Simulation summary

LaPdZnGa2 (I-4m2), (1 0 0) face, slab thickness = 8.7 Å
functional: r²SCAN+SOC
E_vac − E_F: 3.7 eV